DFT results

Formula	Method	Remark	Forward activation barrier from the adsorbed reactant [eV]
the reaction Rh(CH2CHCHCH2)* → Rh(CH2CHCHCH)* + H* on Rh(111)	rev-vdW-DF2	this method missed its lab check	0.44